Formula; Symmetry; Case; Functional; Remark; Result; measured
triclinic InAlCdSeTe₃; P1; -; LDA; -; volume 30.4 Å³/atom; -
trigonal ordered ZnS₀.₈Te₀.₂; P3m1; under uniaxial strain of -1% in the [1-100] direction; HSE; -; "lattice constant a 3.911 Å; lattice constant c 32.34 Å; density 4.488 g/cm³; mean distance to the nearest neighbour 2.373 Å; shortest distance from Te to its first shell of neighbours 2.548 Å; longest distance from Te to its first shell of neighbours 2.652 Å"; -
MgCrF6; R-3; -; HSE; -; formation energy -3.03 eV/atom; -
GaSb3STe5; R3m; at 4 GPa; r2SCAN+rVV10; without LO-TO splitting; highest zone-center phonon 228 cm-1; -
rock-salt ZrN; -; -0.8% (110) biaxial strain; LDA; -; "density of states within about 0.2 eV of the Fermi level 0.315 states/eV per atom; mean Fermi velocity 10.54 10⁵ m/s; energy relative to the unstrained cell 2.437 meV/atom; mean in-plane stress, positive in tension -4.275 GPa"; -
orthorhombic LaCaSi₂; Cmcm; -; LDA; -; density of states within about 0.2 eV of the Fermi level 0.559 states/eV per atom; -
rutile GeO₂; P4₂/mnm; -; GW (G₀W₀@r2SCAN); -; theoretical band gap 4.21 eV; band gap 4.68 eV (rutile)
tetragonal AuPtNb₂; P4/mmm; -; PET-OMat-S (machine-learned potential); -; lowest optical phonon at the zone centre (negative if imaginary) 73.03 cm⁻¹; -
Hf2CrIn; P4/mmm; +2.4% uniaxial strain along [100]; HSE; "doubtful: differences from other cells or methods may come from unequal k-meshes, smearings or other settings; without LO-TO splitting"; highest zone-center phonon 236 cm-1; -
tetragonal NbHf₂Sb; P4/mmm; -; GGA-PBEsol; -; resistivity at 300 K 23.1 μΩ cm; -
monoclinic Pt₃TeS₅; Cm; under uniaxial strain of -1.5% in the [010] direction; rVV10; without LO-TO splitting; highest zone-center phonon 329 cm-1; -
MgHfIrGa; F-43m; -; rSCAN; -; electron effective mass 1.41 m_e; -